Computed values

Calculations on S on a lattice site adjacent to Ge on a lattice site in Si (charge +1, spin 1/2, about C3v symmetry, nucleus: Si with 4 Si at 2.35 to 2.36 Å, 5.76 Å from the atom with the most spin, mean of 3 alike) with DD-PBE0 on HSE06 geometries yield a spin density integrated over the atom's Voronoi cell of 0.016 electrons. With r2SCAN on HSE06 geometries, we obtain for Mo at an interstitial site in 4H-SiC (4H polytype, charge +2, spin 1, about Cs symmetry, nucleus: C with 4 Si at 1.86 to 2.07 Å and 1 Mo at 2.13 Å, 2.13 Å from the atom with the most spin) (remark: the ground state is unsure) a spin density integrated over the atom's Voronoi cell of 0.181 electrons. With DD-PBE0 on HSE06 geometries, we obtain for H at an interstitial site adjacent to Sc at the Hf position in HfZrO4 in No. 7 (polar orthorhombic phase, Hf and Zr in alternate (001) planes, charge -1, spin 1/2, about C1 symmetry, nucleus: Sc with 7 O at 2.10 to 2.32 Å and 1 H at 2.36 Å, part of the defect, 3.77 Å from the atom with the most spin) (remark: this charge is never the stable one) a spin density integrated over the atom's Voronoi cell of 0.004 electrons. With DD-PBE0 on HSE06 geometries, we obtain for Lu at the Hf position in monoclinic HfO2 in No. 14 (charge +1, spin 1, about C1 symmetry, nucleus: Hf with 7 O at 2.04 to 2.23 Å, 2.14 Å from the atom with the most spin) (remark: a lower, rearranged state exists) a spin density integrated over the atom's Voronoi cell of -0.014 electrons. Calculations on Cr at the Si position in Si2N2O in No. 36 (charge -2, spin 2, about C1 symmetry, nucleus: Si with 1 O at 1.58 Å and 3 N at 1.74 to 1.75 Å, 2.98 Å from the atom with the most spin) with DD-PBE0 on HSE06 geometries yield a spin density integrated over the atom's Voronoi cell of 0.012 electrons. With PBEsol on HSE06 geometries, we obtain for Si on Ga's site next to a vacancy of Ga in zinc-blende GaP in F-43m (charge 0, spin 1, about Cs symmetry, nucleus: P with 1 Si at 2.23 Å and 2 Ga at 2.38 Å, 3.69 Å from the atom with the most spin) a spin density integrated over the atom's Voronoi cell of 0.084 electrons. With DD-PBE0 on HSE06 geometries, we obtain for H at an interstitial site adjacent to antisite As on the Ga sublattice in GaAs (charge 0, spin 1/2, about C3v symmetry, nucleus: As with 3 Ga at 2.43 Å, 4.06 Å from the atom with the most spin) (remark: this charge is never the stable one) a spin density integrated over the atom's Voronoi cell of 0.072 electrons. Calculations on Y on Al's site next to a vacancy of Al in α-Al2O3 in R-3c (charge 0, spin 1/2, about C1 symmetry, nucleus: Y with 7 O at 2.09 to 2.83 Å, part of the defect, 7.11 Å from the atom with the most spin) with DD-PBE0 on HSE06 geometries (remark: a lower, rearranged state exists) yield a spin density integrated over the atom's Voronoi cell of 0.000 electrons. Calculations on Nb on Zr's site next to interstitial O in monoclinic ZrO2 in P21/c (charge -2, spin 1/2, about C1 symmetry, nucleus: Nb with 8 O at 2.04 to 2.39 Å, part of the defect and with the most spin) with r2SCAN on HSE06 geometries yield a spin density integrated over the atom's Voronoi cell of 0.747 electrons. Calculations on interstitial N adjacent to Sc at the Al position in AlN (charge 0, spin 1/2, about Cs symmetry, nucleus: N with 4 Al at 1.87 to 1.90 Å, 2.74 Å from the atom with the most spin, mean of 2 alike) with r2SCAN on HSE06 geometries yield a spin density integrated over the atom's Voronoi cell of 0.040 electrons. Calculations on a monovacancy adjacent to N on a lattice site in Ge (at the measured lattice, charge -2, spin 1/2, about Cs symmetry, nucleus: Ge with 4 Ge at 2.46 to 2.50 Å, 4.44 Å from the atom with the most spin, mean of 2 alike) with r2SCAN on HSE06 geometries (remark: probably depends on the cell's size; sensitive to the k-mesh) yield a spin density integrated over the atom's Voronoi cell of 0.016 electrons. With r2SCAN on HSE06 geometries, we obtain for N at the O position adjacent to Hf at the Y position in cubic Y2O3 in No. 206 (charge +1, spin 1/2, on the Y site with 6 O at a mean 2.28 Å, about C1 symmetry, nucleus: Y with 5 O at 2.24 to 2.33 Å and 1 N at 2.40 Å, 2.4 Å from the atom with the most spin) a spin density integrated over the atom's Voronoi cell of -0.004 electrons. Calculations on Mg on In's site next to P on In's site in zinc-blende InP in F-43m (charge 0, spin 1/2, about C1 symmetry, nucleus: P with 3 P at 2.23 to 2.27 Å, part of the defect, 2.64 Å from the atom with the most spin) with HSE06 yield a spin density integrated over the atom's Voronoi cell of 0.172 electrons, an integrated s spin density inside the atomic PAW sphere of 0.096 electrons, a p-projected spin magnetization within the atom's PAW sphere of 0.054 electrons and a Nd↑ − Nd↓ in the atom's PAW sphere of 0.001 electrons. With r2SCAN on HSE06 geometries, we obtain for Zn at an interstitial site in zinc-blende SiGe (an ordered alloy, charge +1, spin 1/2, about Td symmetry, nucleus: Si with 4 Ge at 2.41 to 2.47 Å and 1 Zn at 2.50 Å, 2.5 Å from the atom with the most spin, mean of 4 alike) a spin density integrated over the atom's Voronoi cell of 0.024 electrons. Calculations on an O vacancy adjacent to Hf at the La position in hexagonal La2O3 in No. 164 (charge -3, spin 1, on the O site with 4 La at a mean 2.39 Å, about Cs symmetry, nucleus: Hf with 3 O at 2.04 Å, part of the defect, 3.44 Å from the atom with the most spin) with PBEsol on HSE06 geometries (remark: the ground state is unsure) yield a spin density integrated over the atom's Voronoi cell of 0.129 electrons. Calculations on In on Sn's site next to N on O's site in rutile SnO2 in P42/mnm (charge +3, spin 1/2, about C1 symmetry, nucleus: Sn with 6 O at 2.02 to 2.35 Å, 3.38 Å from the atom with the most spin) with r2SCAN on HSE06 geometries yield a spin density integrated over the atom's Voronoi cell of 0.002 electrons. With DD-PBE0 on HSE06 geometries, we obtain for Ni at the Ti position in rutile TiO2 in No. 136 (charge -1, spin 1/2, about C2h symmetry, nucleus: Ti with 6 O at 1.86 to 2.01 Å, 3.53 Å from the atom with the most spin, mean of 4 alike) a spin density integrated over the atom's Voronoi cell of 0.014 electrons. With PBEsol on HSE06 geometries, we obtain for Ag at the Mg position in MgO (charge 0, spin 1/2, about D4h symmetry, nucleus: Ag with 6 O at 2.14 to 2.26 Å, part of the defect and with the most spin) a spin density integrated over the atom's Voronoi cell of 0.433 electrons. With r2SCAN on HSE06 geometries, we obtain for As on C's site next to interstitial C in C in Fd-3m (charge 0, spin 1/2, about Cs symmetry, nucleus: C with 3 C at 1.40 to 1.45 Å and 1 As at 1.81 Å, 1.4 Å from the atom with the most spin) (remark: its atoms moved far from the named sites) a spin density integrated over the atom's Voronoi cell of -0.005 electrons. Calculations on Ge at the Si position adjacent to B at the Si position in β-Si3N4 (charge 0, spin 1/2, about Cs symmetry, nucleus: Si with 4 N at 1.70 to 1.81 Å, 1.81 Å from the atom with the most spin) with PBEsol on HSE06 geometries yield a spin density integrated over the atom's Voronoi cell of 0.003 electrons.